Calculated properties

ωB97X-D3(BJ) gives the product-side complex on the gas-phase ligand-exchange pathway from Ti(CH3)2I2 + Al(CH3)3 to Ti(CH3)3I + Al(CH3)2I (singlet state) an Al-I bond distance (bond that forms during the reaction) of 2.62 Å and a bond order (Mayer) of the Al–I bond formed on going from reactants to products of 0.64.